{"formula": "WLaO5", "sg": "P-1, triclinic", "xc": "r2SCAN+rVV10", "E_f [eV atom⁻¹]": -2.79}
{"formula": "Y5Si3C", "sg": "P63/mcm, hexagonal", "xc": "r2SCAN+rVV10", "volume per atom [Å^3/atom]": 22.1}
{"formula": "VNa2S2O9", "sg": "Cc, monoclinic", "xc": "a learned potential, on a structure that the potential relaxed and DFT didn't", "volume of the MLFF-optimized structure without DFT optimization [Å^3/atom]": 13.71, "E_f (MLIP energy and geometry, not DFT-relaxed) [eV atom⁻¹]": -2.003, "ΔE_MLIP vs. competing phases (MLIP-relaxed, not DFT-relaxed) [meV atom⁻¹]": 30}
{"formula": "VCaO3", "sg": "P21, monoclinic", "xc": "DFT (r2SCAN)", "volume per atom [Å^3/atom]": 15.1}
{"formula": "Sr2ON2", "sg": "I41/amd, tetragonal", "xc": "DFT (r2SCAN)", "density [g/cc]": 4.51, "energy above the convex hull of competing phases [meV atom⁻¹]": 40, "atomization energy per atom [eV atom⁻¹]": 4.74}
{"formula": "In3B4", "sg": "P-3m1, trigonal", "xc": "DFT (r2SCAN)", "E_f [eV atom⁻¹]": 0.09}
{"formula": "Co2Fe6V3O20P", "sg": "C2, monoclinic", "xc": "r2SCAN+U", "G-modulus [GPa]": 44, "elastic modulus [GPa]": 119}
{"formula": "Nb3NiSi2", "sg": "Pmc21", "xc": "DFT (r2SCAN)", "density [g/cc]": 7.21, "energy above the convex hull of competing phases [meV atom⁻¹]": 128, "atomization energy per atom [eV atom⁻¹]": 6.13, "DOS at the Fermi level [per eV per atom]": 0.89}
{"formula": "GaTaO2", "sg": "P-6m2", "xc": "DFT (r2SCAN)", "E_f [eV atom⁻¹]": -1.87}
{"formula": "pyrochlore Mo2Y2O7", "xc": "DFT (r2SCAN)", "magnetic moment [μB per atom]": 0.36}
{"formula": "YAl2N3", "sg": "Cmc21", "xc": "DFT (r2SCAN)", "G-modulus [GPa]": 82, "elastic modulus [GPa]": 214}
{"formula": "Li2Cr2[BO2(OH)]3(BO3)", "sg": "P1", "xc": "the RPA on the volume (on r2SCAN's orbitals)", "volume in the random-phase approximation [Å^3/atom]": 8.49}
{"formula": "RhSr2O5", "sg": "P212121, orthorhombic", "xc": "DFT (r2SCAN)", "G-modulus [GPa]": 48, "elastic modulus [GPa]": 123}
{"formula": "SnHfCo2O6", "sg": "Pna21, orthorhombic", "xc": "r2SCAN+U+rVV10", "remark": "the magnetic order is undecided", "magnetic moment [μB per atom]": 0.00}
{"formula": "Fe13Si2 (1 1 1)", "sg": "P-1, triclinic", "xc": "DFT (r2SCAN)", "WF [eV]": 4.38}
{"formula": "Pb2Mn11As6", "sg": "P-3m1, trigonal", "xc": "DFT (r2SCAN)", "density [g/cc]": 6.69, "energy above the convex hull of competing phases [meV atom⁻¹]": 64, "atomization energy per atom [eV atom⁻¹]": 3.35, "DOS at the Fermi level [per eV per atom]": 0.34}
{"formula": "PAt3O4", "sg": "Pbcn, orthorhombic", "xc": "r2SCAN+rVV10", "E_f [eV atom⁻¹]": -1.00}
{"formula": "ErOHSe", "sg": "P63mc, hexagonal", "xc": "r2SCAN+rVV10", "remark": "4f moments left out", "magnetic moment [μB per atom]": 0.00}
{"formula": "TaCN3", "sg": "P-6m2, hexagonal", "xc": "r2SCAN+rVV10", "magnetic moment [μB per atom]": 0.00}
{"formula": "CaLa2Fe3C6", "sg": "Amm2", "xc": "DFT (r2SCAN)", "volume per atom [Å^3/atom]": 13.9}
{"formula": "Ga3NbB2", "sg": "P2/c, monoclinic", "xc": "DFT (r2SCAN)", "magnetic moment [μB per atom]": 0.00}
{"formula": "NiLiOF", "sg": "Pmc21, orthorhombic", "xc": "r2SCAN+U", "site magnetic moment (max.) [μB]": 1.68, "spontaneous magnetization [T]": 0.00, "lowest energy among non-FM spin configurations, referenced to FM [meV per magnetic atom]": -10}
{"formula": "ZnMg3Ba2P4 (02-21)", "sg": "P-3m1, trigonal", "xc": "DFT (r2SCAN)", "valence band maximum below the vacuum level [eV]": 3.74}
{"formula": "Ag4Rb4BrF15", "sg": "Cm, monoclinic", "xc": "hybrid DFT (HSE06)", "calculated VBM–CBM gap [eV]": 2.56}